DFT results

DFT-r2SCAN run on MnNi2Pd6 (No. 12) finished: elastic constant (C11) = 253 GPa, elastic constant (C12) = 148 GPa, elastic constant (C13) = 106 GPa, elastic constant (C22) = 217 GPa, elastic constant (C23) = 131 GPa, elastic constant (C33) = 269 GPa
DFT-r2SCAN run on Sc2CoSi2 (C2/m) finished: elastic constant (C46) = -0.4 GPa
DFT-r2SCAN run on Ni2Pt4Cu3 (No. 12) finished: elastic constant (C44) = 103 GPa, elastic constant (C55) = 61.4 GPa, elastic constant (C66) = 100 GPa, elastic constant (C15) = 38.0 GPa, elastic constant (C25) = -3.6 GPa, elastic constant (C35) = -16.5 GPa
DFT-r2SCAN run on Y12Ni6Sb (No. 204) finished: elastic constant (C11) = 98.2 GPa, elastic constant (C12) = 40.8 GPa, elastic constant (C44) = 26.9 GPa
DFT-r2SCAN run on NaZn4P3 (No. 166) finished: elastic constant (C11) = 150 GPa, elastic constant (C12) = 48.2 GPa, elastic constant (C13) = 22.9 GPa, elastic constant (C33) = 74.0 GPa, elastic constant (C44) = 25.0 GPa, elastic constant (C14) = 2.0 GPa
r2SCAN+rVV10 run on C6H9N5O4 (No. 2) finished: elastic constant (C24) = 7.8 GPa, elastic constant (C25) = 1.2 GPa, elastic constant (C26) = 3.8 GPa, elastic constant (C34) = 0.6 GPa, elastic constant (C35) = -7.9 GPa, elastic constant (C36) = 1.1 GPa
DFT-r2SCAN run on Ca8Ag2Sn (No. 12) (remark: elastically unstable) finished: elastic constant (C44) = 12.9 GPa, elastic constant (C55) = 15.7 GPa, elastic constant (C66) = -6.6 GPa, elastic constant (C15) = -4.0 GPa, elastic constant (C25) = 4.5 GPa, elastic constant (C35) = 2.6 GPa
DFT-r2SCAN run on HfZr3N (No. 31) finished: elastic constant (C44) = 55.7 GPa, elastic constant (C55) = 74.9 GPa, elastic constant (C66) = 42.1 GPa